At the LDA level, NiPdSi$_2$ in #31 (+2% uniaxial strain along [001]) shows a density of states N(E) averaged over approximately E$_F$ ± 0.2 eV of 0.261 states/eV per atom, a strain energy of 2.601 meV atom⁻¹ and a σ$_{uniaxial}$ (tensile > 0) of 3.095 GPa.
At the PBE level, Fe3Ni5Zn2 in P4/mmm (+1.5% biaxial strain in the (001) plane, other dimensions held) shows a density of states N(E) averaged over approximately E$_F$ ± 0.2 eV of 0.630 states/eV per atom, a spin polarization near E$_F$ of -42.42 %, a maximum site-projected spin moment of 2.730 μB, a strain energy of 5.083 meV atom⁻¹ and an average in-plane stress (tensile positive) of 4.939 GPa.
According to PBEsol, Ag$_3$Al$_2$Ni$_3$ in #25 (+1% biaxial strain in the (001) plane) has a density of states N(E) averaged over approximately E$_F$ ± 0.2 eV of 0.580 states/eV per atom.
According to LDA, AgAlGe in #216 has a density of states N(E) averaged over approximately E$_F$ ± 0.2 eV of 0.233 states/eV per atom, an avg. Fermi velocity v$_F$ of 8.469 10⁵ m/s, a c$_{11}$ of 86.93 GPa, a c$_{12}$ of 82.60 GPa and a c$_{44}$ of -3.91 GPa.
According to PBEsol+D3, CuBiO3 in R-3c (at 6 GPa) (remark: doubtful) has a density of states N(E) averaged over approximately E$_F$ ± 0.2 eV of 0.297 states/eV per atom.
According to r²SCAN, C$_2$TiV in #187 has a density of states N(E) averaged over approximately E$_F$ ± 0.2 eV of 0.351 states/eV per atom and an avg. Fermi velocity v$_F$ of 4.415 10⁵ m/s.
According to PBE, Be2Ta in Fd-3m (at 12 GPa) has a density of states N(E) averaged over approximately E$_F$ ± 0.2 eV of 0.626 states/eV per atom.
At the PBEsol level, Pd$_2$Si$_2$Y in #139 shows a density of states N(E) averaged over approximately E$_F$ ± 0.2 eV of 0.498 states/eV per atom, an isotropic shear modulus μ (Hill approximation) of 58.69 GPa, a VRH Young's modulus of 155.1 GPa, a c$_{11}$ of 213.4 GPa, a c$_{12}$ of 74.91 GPa and a c$_{13}$ of 128.2 GPa.
According to LDA+SOC, AlB2-type Al$_2$Th (+1.2% uniaxial strain along [0001]) has a density of states N(E) averaged over approximately E$_F$ ± 0.2 eV of 0.203 states/eV per atom and an avg. Fermi velocity v$_F$ of 3.909 10⁵ m/s.
At the optB86b-vdW level, CNTa$_2$ in #156 (-3% biaxial strain in the (0001) plane, other dimensions held) shows a density of states N(E) averaged over approximately E$_F$ ± 0.2 eV of 0.533 states/eV per atom and an avg. Fermi velocity v$_F$ of 3.832 10⁵ m/s.
At the optB86b-vdW level, a two-dimensional crystal of Mo$_2$S$_6$Zr (on the lattice of ZrSn2S6) shows a density of states N(E) averaged over approximately E$_F$ ± 0.2 eV of 0.513 states/eV per atom.
At the PBE level, C$_3$Si$_6$Sn in #8 (at 9 GPa) shows a density of states N(E) averaged over approximately E$_F$ ± 0.2 eV of 0.202 states/eV per atom.
At the revTPSS level, MoO$_6$Re in #38 shows a density of states N(E) averaged over approximately E$_F$ ± 0.2 eV of 0.183 states/eV per atom.
According to PBE, Bi$_2$CrV in #164 has a density of states N(E) averaged over approximately E$_F$ ± 0.2 eV of 0.863 states/eV per atom, an avg. Fermi velocity v$_F$ of 2.521 10⁵ m/s, a spin polarization near E$_F$ of 58.01 % and a maximum site-projected spin moment of 2.994 μB.
At the rev-vdW-DF2 level, PbS$_2$Se$_2$Ti in #156 (+1.5% biaxial strain in the (0001) plane) shows a density of states N(E) averaged over approximately E$_F$ ± 0.2 eV of 0.301 states/eV per atom.
According to LDA, CGe$_2$Si$_2$Sn in #44 (+2.4% uniaxial strain along [010]) has a density of states N(E) averaged over approximately E$_F$ ± 0.2 eV of 0.021 states/eV per atom, a strain energy of 5.497 meV atom⁻¹ and a σ$_{uniaxial}$ (tensile > 0) of 3.940 GPa.